compound, space group, theory, cell volume per atom [A^3/atom]
Hf₂TiS₆, P1̄, vdW-DF-cx, 20.4